At the r2SCAN+rVV10 level, one potassium atom on a suspended hexagonal BN single layer with a four-atom nanopore centred on a missing N site, its three neighbours also missing (remark: this method missed its lab check) shows a binding energy (at its deepest site, against the free atom, positive if bound) of 4.65 eV, an energy relative to the free atom (at the transition state for passing through) of -4.23 eV, an energy relative to bulk K (at its deepest site) of -3.73 eV, an energy relative to bulk K (at the transition state for passing through) of -3.31 eV, an energy relative to an adatom on the pristine sheet (at its deepest site) of -4.45 eV and an energy relative to an adatom on the pristine sheet (at the transition state for passing through) of -4.04 eV.
At the r2SCAN-D4//ωB97X-D3(BJ) level, the gas-phase dissociation GaBr3(thf) → GaBr3 + THF (thf: tetrahydrofuran) (remark: not checked against measurements) shows a bond dissociation energy at 0 K of 1.13 eV.
According to DFT (r2SCAN), (111) cleavage through a layer of substitutional Pb on Cu sites in Cu in Fm-3m, cubic (4.52 Pb per nm² or 1 per 4 primitive cells of the plane, neutral cell, cut between atomic planes 2.06 Å apart) has a rigid separation energy (rigidly separated, far apart) of 1.993 J/m².
According to PBE0-D3(BJ)/SMD//B3LYP-D4, the aqueous oxidation of the Si-Si bond of SiH2(OH)-Si(SiH3)3 (a cluster model of silicon) by HO2⁻ (3 further explicit waters, etchant at 1 mol/L, multistep oxidation) (remark: this method missed its lab check; the change with temperature is unreliable) has a log10 of the Eyring rate per bond in s⁻¹ (80 °C, 1 mol/L of etchant) of 6.1.
According to DFT (r2SCAN), an O atom (bonded to 1 In, 1 Ga and 1 Zn at 1.84 to 2.12 Å) in amorphous InGaZnO$_4$ generated with a cooling rate of 3 K/ps (defect-free, quenched sample 7) (remark: such values missed their lab check; a learned potential made the glass; the sign means little, as η is near 1) has a quadrupole coupling C_Q of ¹⁷O of -3.55 MHz and a field-gradient asymmetry η of 0.90.
According to DFT (r2SCAN), an O atom (bonded to 2 In and 1 Ga at 1.86 to 2.14 Å) in amorphous phase of In-Ga-Zn-O with 2:1:1 cation stoichiometry (defect-free, quenched sample 1) (remark: such values missed their lab check; a learned potential made the glass) has a quadrupole coupling C_Q of ¹⁷O of 5.81 MHz and a field-gradient asymmetry η of 0.27.
At the DFT (r2SCAN) level, an In atom (bonded to 6 O; 3.95 Å from the defect) at an O vacancy (charge 0; the missing O was bonded to 3 In; nearest metals In at 1.9 Å, In at 2.4 Å, In at 3.1 Å, In at 3.7 Å and In at 3.8 Å) in amorphous In$_2$O$_3$ (a-In$_2$O$_3$) (remark: not checked against measurements; a learned potential made the glass; the structure isn't a minimum in HSE06; it may ionize in a larger cell; includes a lasting rearrangement of the glass; with the core hole its sign may differ) shows an initial-state In 1s binding-energy shift (relative to its element's mean in the defect-free film) of 0.05 eV and an initial-state In 1s binding-energy shift (relative to the same atom without the defect) of -0.03 eV.
At the HSE06 ΔSCF on r2SCAN+rVV10 geometries level, a Cl atom (bonded to B) of intact adsorbed BCl3 on clean (-111) face of HfO$_2$ in the monoclinic phase (coverage 0.76 per nm²) (remark: not checked against measurements) shows a core-level Cl 2p3/2 binding-energy shift (relative to Cl bonded to B in gaseous BCl3) of -2.59 eV.
At the r2SCAN-D4/SMD//B3LYP-D4 level, the aqueous cleavage of the Mo-O bond of MoO2(OH)-OMoO2OH (a cluster model of MoO3) by H2PO4⁻ (3 further explicit waters, etchant at 1 mol/L, a path on which the metal first binds the new group) (remark: this method missed its lab check; the change with temperature is unreliable; the vibrations don't confirm a saddle; the metal has fewer neighbors than in many solids, so may react far more easily than its film; the metal may hold too few waters; ωB97M-V's barriers on metals are below measured ones; forms with a further bridge, which can be much lower, were left out) shows a log10 of the Eyring rate per bond in s⁻¹ (80 °C, 1 mol/L of etchant) of 8.5 and a log10 of the Eyring rate per bond in s⁻¹ (160 °C, 1 mol/L of etchant) of 9.3.
According to scalar-relativistic r2SCAN, an isolated neutral Cd–Cs atom pair (lowest electronic state found) has a highest occupied orbital energy (0.8 Å apart) of -3.03 eV, a highest occupied orbital energy (0.9 Å apart) of -2.26 eV, a highest occupied orbital energy (1 Å apart) of -2.16 eV, a highest occupied orbital energy (1.1 Å apart) of -2.34 eV, a highest occupied orbital energy (1.2 Å apart) of -2.47 eV and a highest occupied orbital energy (1.3 Å apart) of -2.53 eV.
According to scalar-relativistic PBE0, an isolated pair of neutral Ru and Ir atoms (lowest electronic state found, head-on collision, by centre-of-mass energy) (remark: not checked against measurements) has a distance of closest approach (at 300 eV) of 0.956 Å, a distance of closest approach (at 1000 eV) of 0.729 Å and a distance of closest approach (at 3000 eV) of 0.536 Å.
At the DFT (PBEsol) level, the band of the bend of OH bonded to Si (mixed with the Si-O stretch of OH bonded to Si; motion of the slab's own bonds; the higher in wavenumber of 2 such; one mode per cell) at the reacting site before the step O-H* + Si(nPr)Cl3 → O-Si(nPr)Cl2* + HCl on amorphous SiO2 with 4.1 OH per nm² (1.5 nm² cell) (remark: not checked against measurements; one small patch, and a learned potential made the glass; less sure, as it couples to atoms that were held; rough, from few k-points) shows an infrared intensity (per cell, summed over both in-plane directions) of 280 km/mol.
According to PBEsol on r2SCAN geometries, O on N's site (in the electrode's outer plane; nearest its centre are O at 0.0 Å, Ti at 2.1 Å and Ti at 2.1 Å) in a stack of monoclinic HfO2(010) between TiN(001) electrodes (remark: atoms' shifts narrowly missed their lab check; one small model of the interface; the stack has a lower, rebuilt form) has an initial-state N 1s binding-energy shift caused by the defect (one atom 3.1 Å from the defect's centre) of 0.04 eV and an initial-state O 1s binding-energy shift caused by the defect (mean over 2 atoms 3.2 Å from the defect's centre) of 0.06 eV.
According to HISS, a Si dangling bond (backed by three Si, a centre of the Pb family) near the interface of SiO$_2$/Si(110) (0.9 Å into the Si from interface 1, total charge 0, reaction: Si• + NH3 → Si-NH2 + H) (remark: one path at one site in one model; the released atom ends up bonded, not free; an end point may not be fully relaxed; more than one step, with one saddle converged; not checked against measurements) has a reverse barrier of 0.75 eV.
According to PW6B95-D3(BJ)//ωB97X-D3(BJ), the gas-phase reaction RuO4 + Si(OH)2(OSiH3)2 → RuO3(OSi(OH)(OSiH3)2)(OH) (second reactant: a molecular model of a geminal silanol; surface modeled: silica) (remark: not checked against measurements) has an activation enthalpy at 298 K (from separated reactants, singlet path) of 115.9 kJ/mol.
At the DFT (r2SCAN) level, bulk SnO$_2$ (P42/mnm) in which Sb substitutes for 4.17 mol% of the Sn (dopant density 1.1×10²¹ cm⁻³) (periodic array of neutral dopants, at the undoped r2SCAN lattice, no spin-orbit coupling) (remark: not checked against measurements) shows a number of free electrons per dopant of 1.